DFT results

Formula & Space group & Method & Result \\
\hline
V3C & P6322 & G0W0@r2SCAN & excited-electron lifetime at 2 eV from one-shot GW 3.9 fs; electron IMFP at 2 eV (G0W0) 0.7 nm; electron IMFP at 5 eV (G0W0) 0.2 nm; hot-hole lifetime at 2 eV (G0W0) 4.0 fs; hole IMFP at 2 eV (G0W0) 0.5 nm \\
GeSiTe3 & P-31m & vdW-DF-cx & total magnetic moment per atom 0.00 μB per atom \\
ZnCu$_2$SiSe$_2$S$_2$ & C2 & DFT-r2SCAN & G 35 GPa; E 91 GPa \\
monoclinic WZnO$_4$ & - & DFT-HSE06 & calculated energy gap 4.40 eV \\
GaV$_5$C$_2$(001) slab & Immm & r2SCAN+rVV10 & surface energy 2.74 J m⁻² \\
rock-salt ScN & Fm-3m & r2SCAN+rVV10 & G 172 GPa; E 408 GPa \\
PtMg$_2$O$_4$ & P4$_3$22 & DFT-HSE06 & calculated energy gap 3.73 eV \\
In$_8$Se & I4/mmm & DFT-r2SCAN & total magnetic moment per atom 0.00 μB per atom \\